DFT results

According to r²SCAN, Y$_{2}$Pt$_{7}$Ga$_{12}$ in P-6, no. 174 has a shear modulus of 41 GPa and a Young's modulus of 113 GPa.
At the r²SCAN level, Ca$_{2}$TiIrO$_{6}$ in P2$_{1}$/c, no. 14 (remark: without spin-orbit coupling) shows a theoretical band gap of 0.18 eV.
At the the study of adsorption in BEEF-vdW (on RPBE's structures) level, Cu$_{6}$Zn$_{3}$Si(101) surface in P2$_{1}$/m, no. 11 shows a spread of the adsorption energy of S over BEEF-vdW's ensemble of 0.18 eV.
According to r²SCAN, TiFe$_{5}$ in Cmmm, no. 65 has a volume of 12.1 Å³/atom.